| Formula | Symmetry | System | Theory | Remark | Result |
|---|---|---|---|---|---|
| Au3Cu | Pmmn | under biaxial strain of +1.6% in the (001) plane, other dimensions fixed | r²SCAN | - | density of states within about 0.2 eV of the Fermi energy 0.299 states/eV per atom; total energy per atom referenced to zero strain 7.789 meV atom⁻¹; mean in-plane normal stress in the tension-positive convention 4.528 GPa |
| CuZnGa2 | Cmcm | -2% biaxial strain in the (010) plane | MS0 | - | density of states within about 0.2 eV of the Fermi energy 0.242 states/eV per atom |
| TaV2Si6 | C222 | -1.5% biaxial strain in the (001) plane | r²SCAN+rVV10 | - | density of states within about 0.2 eV of the Fermi energy 0.468 states/eV per atom |
| NbMo3CN3 | P3m1 | - | HSE | - | density of states within about 0.2 eV of the Fermi energy 0.242 states/eV per atom |
| Hf5Pt3 | P-4m2 | - | WC | - | density of states within about 0.2 eV of the Fermi energy 0.694 states/eV per atom |
| Ta3Ni | Cmmm | P = 8 GPa | LDA | - | density of states within about 0.2 eV of the Fermi energy 0.942 states/eV per atom; avg. Fermi velocity v_F 3.946 10⁵ m/s |
| PuCo2 | Fd-3m | - | GGA-PBEsol | doubtful | density of states within about 0.2 eV of the Fermi energy 2.336 states/eV per atom; near-E_F spin polarization 74.03 %; largest local spin magnetic moment μ_spin 4.473 μ_B |
| Pt4Cu3 | R3 | uniaxially strained by -0.5% along [1-100] | r²SCAN | - | density of states within about 0.2 eV of the Fermi energy 0.752 states/eV per atom; total energy per atom referenced to zero strain 0.217 meV atom⁻¹; axial stress under uniaxial loading (tensile positive) -0.939 GPa |
| CsAuF4 (cesium tetrafluoroaurate) | P4/mmm | - | optB88-vdW | - | density of states within about 0.2 eV of the Fermi energy 0.161 states/eV per atom |
| TaRuNi4 | F-43m | - | LDA | - | density of states within about 0.2 eV of the Fermi energy 1.191 states/eV per atom; near-E_F spin polarization -2.32 %; largest local spin magnetic moment μ_spin 0.257 μ_B |
| VW2 | P21/m | - | LDA | - | density of states within about 0.2 eV of the Fermi energy 0.592 states/eV per atom |
| Re3Ir | Pm-3m | -2% biaxial strain in the (001) plane | SCAN | - | density of states within about 0.2 eV of the Fermi energy 0.635 states/eV per atom; avg. Fermi velocity v_F 6.286 10⁵ m/s; total energy per atom referenced to zero strain 23.50 meV atom⁻¹; mean in-plane normal stress in the tension-positive convention -13.93 GPa |
| MgLa3Fe | Pm-3m | - | GGA-PBEsol | - | density of states within about 0.2 eV of the Fermi energy 1.077 states/eV per atom |
| TiS2 (titanium(IV) sulfide) | R-3m | - | rev-vdW-DF2 | - | density of states within about 0.2 eV of the Fermi energy 0.162 states/eV per atom; avg. Fermi velocity v_F 2.961 10⁵ m/s |
| PdCrS4 | P2/m | - | r²SCAN | - | density of states within about 0.2 eV of the Fermi energy 0.400 states/eV per atom; near-E_F spin polarization 39.15 %; largest local spin magnetic moment μ_spin 2.786 μ_B |
| MnRhTe | F-43m | - | HSE | - | density of states within about 0.2 eV of the Fermi energy 0.319 states/eV per atom; near-E_F spin polarization 51.11 %; largest local spin magnetic moment μ_spin 4.251 μ_B |
| GdCoPbSi2 | Aem2 | P = 10 GPa | PBEsol+U+SOC | - | density of states within about 0.2 eV of the Fermi energy 0.368 states/eV per atom; largest local spin magnetic moment μ_spin 6.860 μ_B; max. abs. orbital moment on a single atom 0.004 μ_B |
| Ti2Mo2CN | Imm2 | - | WC | - | density of states within about 0.2 eV of the Fermi energy 0.818 states/eV per atom |
| FePdNi | I4mm | - | HISS | doubtful: it relaxed to a cell whose proportions differ from the given one's by over 8% | density of states within about 0.2 eV of the Fermi energy 0.250 states/eV per atom; near-E_F spin polarization -25.21 %; largest local spin magnetic moment μ_spin 3.525 μ_B; relative energy vs. the C2/m polymorph 27.33 meV atom⁻¹ |
| MoN (molybdenum mononitride) | P63/mmc | uniaxially strained by +2.4% along [1-100] | LDA | - | density of states within about 0.2 eV of the Fermi energy 0.403 states/eV per atom |
| Pt2ZnSi2 | P-3m1 | P = 8 GPa | HSE | - | density of states within about 0.2 eV of the Fermi energy 0.231 states/eV per atom |
| CoPtNi3Al3 | Amm2 | - | LDA | - | density of states within about 0.2 eV of the Fermi energy 0.635 states/eV per atom |
| La5Si4 | C2/m | - | r²SCAN+SOC | - | density of states within about 0.2 eV of the Fermi energy 0.758 states/eV per atom |
| FeIr3 | Pm-3m | - | MS-B86bl | - | density of states within about 0.2 eV of the Fermi energy 1.013 states/eV per atom; avg. Fermi velocity v_F 3.652 10⁵ m/s; near-E_F spin polarization 34.01 %; largest local spin magnetic moment μ_spin 3.016 μ_B |
| CaCu6Si2 | P4/mmm | - | GGA-PBEsol | - | density of states within about 0.2 eV of the Fermi energy 0.283 states/eV per atom |
| CoAl (cobalt aluminide) | R-3m | - | WC | - | density of states within about 0.2 eV of the Fermi energy 0.963 states/eV per atom; avg. Fermi velocity v_F 3.284 10⁵ m/s; near-E_F spin polarization -23.15 %; largest local spin magnetic moment μ_spin 0.617 μ_B; relative energy vs. the P213 polymorph 196.3 meV atom⁻¹ |
| YCu2Sn2 | P4/nmm | - | r²SCAN | - | density of states within about 0.2 eV of the Fermi energy 0.299 states/eV per atom |
| RuCu3Ga5 | I-4m2 | - | rMS-RPBEl | - | density of states within about 0.2 eV of the Fermi energy 0.443 states/eV per atom |
| PtVMoS6 | Cm | - | r²SCAN+rVV10 | - | density of states within about 0.2 eV of the Fermi energy 0.335 states/eV per atom |
| Y2AsSb | P3m1 | - | SOGGA | - | density of states within about 0.2 eV of the Fermi energy 0.189 states/eV per atom |
| Cu2HgPbS2Te2 | Fmm2 | using the Cu2HgGeS2Te2 cell parameters | optB88-vdW | - | density of states within about 0.2 eV of the Fermi energy 0.218 states/eV per atom |
| Nb4ZrFe5 | P4/mmm | P = 6 GPa | r²SCAN | - | density of states within about 0.2 eV of the Fermi energy 0.766 states/eV per atom; near-E_F spin polarization 43.29 %; G_VRH 67.51 GPa; Young's modulus (Voigt–Reuss–Hill average) 180.7 GPa; elastic constant C11 292.4 GPa; elastic constant C12 134.7 GPa |